Calculated properties

- N at the Σ5 (001) twist grain boundary in bcc Mo, area per solute atom of 0.99 nm²: DFT-r2SCAN (remark: this method missed its lab check) lowest segregation energy, referenced to an interstitial site in bulk Mo (negative values favour segregation) -2.70 eV